DFT results

layered hexagonal AlN, held flat, with Hf substituted on 6.25% of cation sites and 2.08% of cation sites left vacant for charge compensation, in-plane lattice fixed to that of wurtzite (0001) at +3% biaxial strain, one Al₄₄Hf₃N₄₈ special quasirandom structure | r²SCAN+rVV10 | effective coordination number of Al 4.1 | mean bond length of Al 1.897 Å | effective coordination number of Hf 4.7 | mean bond length of Hf 2.043 Å | effective coordination number of N 4.0 | mean bond length of N 1.904 Å
the reaction Rh(acac)* → Rh(CH3C(O)CHC(CH2)O)* + H* on Rh(100), acac: acetylacetonate | optB88-vdW//rev-vdW-DF2 (remark: the same calculation in rev-vdW-DF2 missed its lab check) | activation barrier from the adsorbed reactant 0.32 eV
4H-SiC, rhenium-for-carbon substitution, 4H structure, C(k) site, net charge +1, spin 2S = 2, Re off-center after relaxation, free-carrier scattering omitted, 1E20 defects/cc, isotropic average | PBEsol (partly with r²SCAN force constants) + T-matrix and Boltzmann transport (remark: the same calculation in r2SCAN missed its lab check on dopants that give free carriers; the defect's scattering is probably a little low; leaves out scattering by the defect's spin or reorientation; from a small supercell, whose images affect the defect strongly) | lattice thermal conductivity at 200 K 136 W/(m K) | lattice thermal conductivity at 400 K 82.7 W/(m K) | lattice thermal conductivity at 600 K 63.2 W/(m K)
TiSi₂ [Cmcm, no. 63], platinum-for-titanium substitution, chemical potentials bounded by the elemental phases or spontaneous vacancy formation, competing compounds not considered | r2SCAN meta-GGA (remark: not checked against measurements) | solution energy (Ti-rich, Pt from bulk Pt) 2.49 eV | solution energy (Si-rich, Pt from bulk Pt) 1.08 eV
pristine GaAs (110) facet, Sn atom (bonded to 3 N, and to As of the surface) of intact adsorbed Sn(NMe2)4, surface concentration Γ = 0.74 nm⁻² | PBEsol ΔSCF on r²SCAN+rVV10 geometries (remark: not checked against measurements; partly dissociated, with a bond stretched by over 18%) | core-level Sn 3d5/2 binding-energy shift (relative to Sn bonded to 4 N in gaseous Sn(NMe2)4) -0.55 eV
bixbyite In2O3 [Ia-3], F on O's site next to Zn on In's site, in its lowest form at each charge | HSE06 hybrid DFT (remark: the supercell may bias an open shell's anisotropy; not checked against measurements) | change in formation energy at a hydrostatic volume change of -1.5% (charge +1, Fermi level at the valence band top) -40 meV | change in formation energy at a hydrostatic volume change of +1.5% (charge +1, Fermi level at the valence band top) 32 meV | change in formation energy at -2% biaxial strain in the (001) plane in the most favourable orientation (charge +1, Fermi level at the valence band top) -140 meV | change in formation energy at +2% biaxial strain in the (001) plane in the most favourable orientation (charge +1, Fermi level at the valence band top) -24 meV | change in formation energy at -1% strain under uniaxial stress along [110] in the most favourable orientation (charge +1, Fermi level at the valence band top) -62 meV | change in formation energy at +1% strain under uniaxial stress along [110] in the most favourable orientation (charge +1, Fermi level at the valence band top) -17 meV
monoclinic HfO₂, aluminum–silicon complex (Al_Hf–Si_Hf), charge 0, spin 1/2, about C1 symmetry, nucleus: Hf with 7 O at 2.02 to 2.29 Å, 2.15 Å from the atom with the most spin | r²SCAN on HSE06 geometries (remark: a lower, rearranged state exists) | net spin on the atom (in its Voronoi cell) -0.004 electrons
amorphous 3:2:1 indium-gallium-zinc oxide, O atom (bonded to 2 In, 1 Ga and 1 Zn; to 1 In, 1 Ga and 1 Zn without the defect; 3.68 Å from the defect) at an O vacancy holding one H (charge -1; as H on metal; the missing O was bonded to 1 In, 1 Ga and 1 Zn; nearest metals Zn at 1.9 Å, Ga at 1.9 Å, In at 2.2 Å, Ga at 3.2 Å and In at 3.7 Å) | r2SCAN meta-GGA (remark: not checked against measurements; a learned potential made the glass; metals trap two of the electrons, and in HSE06 such forms are almost never as stable as charge +1; without the cell's charged background, about 0.2 eV higher per unit of positive charge; with the core hole its sign may differ) | initial-state O 1s binding-energy shift (relative to its element's mean in the defect-free film) 0.52 eV | initial-state O 1s binding-energy shift (relative to the same atom without the defect) 0.12 eV
(Be, Sn)-codoped AlN in the rocksalt structure (16.7% and 16.7% of cation sites, respectively), σ = 0, single SQS configuration, Al₃₂Be₈Sn₈N₄₈ | DFT-LDA (remark: the same calculation in r2SCAN+rVV10 missed its lab check) | energy relative to the wurtzite phase 345.2 meV per formula unit
Mo₂N [I4₁/amd, no. 141], freestanding 0.21 nm thick membrane with (100) surface orientation, made, 1-atom-thick layer | RPBE on rescaled r²SCAN geometries | density of states at the Fermi level 1.32 states/(eV atom)
zircon (ZrSiO₄), aluminum–nitrogen complex (Al_Si–N_O), charge state +3, total spin 1/2, approximate point group C1 | HSE06 hybrid DFT | net spin on all the Al atoms 0.00 electrons | net spin on all the N atoms 0.70 electrons | net spin on all the O atoms 0.27 electrons | net spin on all the Si atoms 0.00 electrons | net spin on all the Zr atoms 0.03 electrons
amorphous In-Ga-Zn oxide (In:Ga:Zn = 1:3:6), 12 O atoms (those within 4 Å of the defect) at an O vacancy holding one H (charge +1; as H on metal; the missing O was bonded to 1 Ga and 3 Zn; nearest metals Zn at 1.8 Å, Zn at 1.8 Å, Zn at 2.7 Å, Zn at 2.9 Å and Ga at 2.9 Å) | r2SCAN meta-GGA (remark: not checked against measurements; a learned potential made the glass; includes a lasting rearrangement of the glass; without the cell's charged background, about 0.2 eV higher per unit of positive charge) | mean initial-state O 1s binding-energy shift (relative to the same atoms without the defect) -0.02 eV
amorphous indium-zinc oxide (1:2 In:Zn), O atom (bonded to 1 In and 3 Zn; 3.00 Å from the defect) at an O vacancy holding one H (charge +1; as H on metal; the missing O was bonded to 4 Zn; nearest metals Zn at 1.9 Å, Zn at 1.9 Å, Zn at 2.0 Å, Zn at 2.5 Å and Zn at 3.5 Å) | HSE06 on r²SCAN geometries (remark: such values missed their lab check; a learned potential made the glass; the sign means little, as η is near 1) | quadrupole coupling C_Q of ¹⁷O -1.18 MHz
β-Si₃N₄(0001) surface with 6.0 NH₂ and 6.0 NH groups per nm², C atom (in a molecule with no bond to the surface; bonded to 3 H and O; one of 3 alike) of intact adsorbed Si(nPr)(OMe)3, surface concentration Γ = 0.67 nm⁻² | r²SCAN+rVV10 | bond length C-H 1.09 Å | bond length C-O 1.42 Å | height above the adsorbate-free surface's top heavy atom 2.7 Å
α-Al2O3 [R-3c], Mg on Al's site next to Mg on Al's site, charge 0, spin 1, about Ci symmetry, nucleus: Al with 6 O at 1.83 to 1.98 Å, 1.96 Å from the atom with the most spin, mean of 2 alike | PBEsol on HSE06 geometries (remark: the isotropic part lacks core polarization) | isotropic ²⁷Al hyperfine coupling a -5.42 MHz | axial ²⁷Al hyperfine coupling b (A∥ = a + 2b) 0.28 MHz
atomic fluorine on the stepped (211) surface of iridium, most favorable site of the most weakly adsorbed atom at a surface coverage of 5.5 F atoms per nm² (4 per supercell), the rest left on the surface | rev-vdW-DF2 | imaginary vibrational frequency of F in the fixed host (lowest of three modes) 42 cm⁻¹ | vibrational frequency of F in the fixed host (middle of three modes) 146 cm⁻¹ | vibrational frequency of F in the fixed host (highest of three modes) 573 cm⁻¹